Calculated properties

PBEsol ΔSCF on r2SCAN+rVV10 geometries predicts that a surface Ta atom (bonded to H and 5 N; 0.6 Å below the adsorbate-free surface's top heavy atom) beside intact adsorbed SiH(NMe2)3 on clean c-TaN(100) with a distorted structure (coverage 0.65 per nm²) (remark: its lab check passed, but had no case like this; the thin slab distorts; the surface is metastable, as it has a lower form; the slab is probably too thin, so it may be 0.4 eV off) has a core-level Ta 4f7/2 binding-energy shift (relative to the substrate's own line) of -0.22 eV.